{"compound": "the gas-phase dissociation RuI2(CO)2 → RuI(CO)2 + I", "method": "CCSD(T)//ωB97X-D3(BJ)", "remark": "not checked against measurements", "BDE(0 K) [eV]": 2.09}
{"compound": "amorphous Si3N4 with 4.3 NH2 and 4.3 NH per nm²", "system": "reaction [C5HF6O2]* + Ru(tmm)(CO)3 → [C5HF6O2]Ru(tmm)(CO)2* + CO (Ru(tmm)(CO)3 = tricarbonyl(trimethylenemethane)ruthenium) at a full inhibitor layer of hexafluoroacetylacetone (enol) (bound by Hhfac + NH2* → C5HO2F6* + NH3; 1.7 per nm²), less one molecule per cell,, 1.16 nm² cell", "method": "r²SCAN+rVV10", "remark": "one patch of a glass that a learned potential made; the slab has a lower form", "reacting Ru-O distance at the transition state [angstrom]": 2.70, "reacting Ru-C distance at the transition state [angstrom]": 2.96}
{"compound": "α-cristobalite SiO2(101) with 4.9 Si-H per nm²", "system": "etch step (*O)3SiH + HF(g) → (*O)2SiHF + *OH (HF breaking the Si-O back bond), 1.63 nm² cell", "method": "r²SCAN+rVV10", "remark": "charges from the smooth valence density", "net atomic charge of the reacting Si in the TS from Bader analysis [e]": 3.10, "net atomic charge of the reacting O in the TS from Bader analysis [e]": -1.56, "net atomic charge of the reacting F in the TS from Bader analysis [e]": -0.81, "net atomic charge of the reacting H in the TS from Bader analysis [e]": 0.70}
{"compound": "H⁻ + CF3CHCCF3⁺ ion-pair channel of gas-phase CF3CH=CHCF3 under electron impact", "system": "parent molecule: (E)-1,1,1,4,4,4-hexafluoro-2-butene", "method": "r²SCAN-D4//ωB97X-D3(BJ)", "remark": "not checked against measurements", "0 K thermochemical limit for the reaction [eV]": 13.71}